First-principles data

1. Y3Mg4Au4 (Immm, no. 71): r2SCAN meta-GGA average Bader charge of Y 1.70 e, average Bader charge of Mg 1.45 e, average Bader charge of Au -2.73 e
2. GdI4 (C2/m): r²SCAN+rVV10 Gd 5d electron count per atom (filled states) 1.8, Gd 4f electron count per atom (filled states) 7.1, mean energy of the filled gadolinium 4f states measured from the valence band edge -4.81 eV, I 5p electron count per atom (filled states) 5.2, mean energy of the filled iodine 5p states measured from the valence band edge -1.62 eV
3. NdMgSi2 (I41/amd, no. 141): r2SCAN meta-GGA worst-axis resistivity scaling figure of merit ρ_0 × λ 60.3 ×10⁻¹⁶ Ω m²
4. C20H24N2O14Rb2 (P-1): r²SCAN+rVV10 electron band mass 6.10 m_e